{"compound": "bare (111)-oriented rhodium surface", "system": "intact adsorbed ZrCp(NMe2)3, coverage 1.01 per nm²", "method": "r2SCAN on r2SCAN+rVV10 geometries", "work function with the adsorbate [eV]": 3.27}
{"compound": "underdense amorphous InGaZnO4 of density 4.75 g/cm³", "system": "O atom (bonded to 2 Ga and 1 Zn at 1.85 to 2.11 Å), defect-free, quenched sample 2", "method": "HSE06 on r2SCAN geometries", "remark": "such values missed their lab check; a learned potential made the glass", "quadrupole coupling C_Q of ¹⁷O [MHz]": 5.34}
{"compound": "antiparallel bilayer of MoS2 in AbA CbC stacking", "system": "sites lettered from the bottom, anions in capitals", "method": "rev-vdW-DF2", "remark": "not checked against measurements; sensitive to the choice of valence shells", "energy relative to AbA BaB stacking [meV per unit cell]": 16.56, "interlayer spacing between the facing atomic planes [Å]": 3.094}
{"compound": "amorphous silicon oxycarbide with 9% C and no H (modelled as Si42C10O64)", "system": "reaction Si-O + HCl → Si-Cl + H-O of one molecule with one Si-O bond, at one 1.68 Å bond picked for a low product, with the attacked Si bonded to 3 O and 1 C, and the leaving O to 2 Si at an angle of 125° to the bond", "method": "PBE0-D3(BJ) on r2SCAN+rVV10 geometries", "remark": "barely checked against measurements; the glass is a bond-switching model; probably about 0.2 eV too low, to judge by coupled cluster on molecules", "transition-state energy (relative to the free gas and the empty glass) [eV]": 0.26, "activation barrier (from the molecule's lowest state beside the bond) [eV]": 0.75}